With DFT (PBEsol), we obtain for Li4BrCl3 [Pm-3m] an isotropic shear modulus μ (Hill approximation) of 22.31 GPa, a modulus of elasticity (Hill average) of 54.77 GPa, a highest Γ-point phonon frequency of the simulation cell of 307.1 cm-1, an excess enthalpy over a mechanical mixture of Fm-3m LiCl and Fm-3m LiBr of 12.24 meV/atom, a ν_VRH of 0.227 and a polycrystalline longitudinal sound velocity of 4.943 km s⁻¹. Calculations on Nowotny–Juza LiCdAs with PET-OMAD-S (machine-learned potential) yield an isotropic shear modulus μ (Hill approximation) of 28.17 GPa, a modulus of elasticity (Hill average) of 70.71 GPa, an elastic tensor component C11 of 79.09 GPa, an elastic tensor component C12 of 32.71 GPa, an elastic tensor component C44 of 32.08 GPa and a highest Γ-point phonon frequency of the simulation cell of 295.4 cm-1.